Calculated properties

We ran PBE0-D3(BJ) on gaseous Zn(C2H5)2 and found that its Zn-C bond length (central atom to ligand) is 1.941 Å, its IAO charge on the central Zn is 1.14 e and its net Bader charge on the Zn center is 0.80 e.